DFT results

orthorhombic Tb2TiO5 | DFT (r2SCAN) | volume: 13.6 Å³ per atom
sinoite (Si2ON2) | DFT (r2SCAN) | S11 at 0 K: 3.38 1/TPa | S22 at 0 K: 4.32 1/TPa | S33 at 0 K: 3.05 1/TPa | S12 at 0 K: -1.08 1/TPa | S13 at 0 K: -0.44 1/TPa | S23 at 0 K: -0.28 1/TPa
Li4PbSnO6 (C2, #5) | DFT (r2SCAN) | average phonon frequency of the Li atoms: 283 1/cm | average phonon frequency of the Pb atoms: 140 1/cm | average phonon frequency of the Sn atoms: 208 1/cm | average phonon frequency of the O atoms: 394 1/cm
As2TeSe2 (C2/m, #12), conduction electrons | HSE06 + SOC | thermopower S with 1e+18 carriers/cm³ at 300 K: -404 uV/K | thermopower S with 1e+19 carriers/cm³ at 300 K: -210 uV/K | thermopower S with 1e+20 carriers/cm³ at 300 K: -60 uV/K | thermopower S with 1e+21 carriers/cm³ at 300 K: -37 uV/K
CsSbO(OH)4 (P-1, #2) | DFT (r2SCAN) | average on-site IFC (Cs): 36 N/m | average on-site IFC (Sb): 628 N/m | average on-site IFC (O): 351 N/m | average on-site IFC (H): 255 N/m
Ca3P4 (Fdd2, #43) | DFT (r2SCAN) | vibrational free energy F_vib at T = 50 K: 40 meV atom⁻¹ | vibrational free energy F_vib at T = 100 K: 37 meV atom⁻¹ | vibrational free energy F_vib at T = 200 K: 23 meV atom⁻¹ | vibrational free energy F_vib at T = 298 K: -1 meV atom⁻¹ | vibrational free energy F_vib at T = 600 K: -116 meV atom⁻¹ | vibrational free energy F_vib at T = 1000 K: -327 meV atom⁻¹
LaIrP (I41md, #109) | DFT (r2SCAN) | enthalpy of formation: -1.32 eV/atom
Cu3Al (Pmmn) | DFT (r2SCAN) | resistivity ρa at T = 300 K: 3.5 μΩ·cm | b-axis resistivity at 300 K: 5.0 μΩ·cm | resistivity ρc at T = 300 K: 5.2 μΩ·cm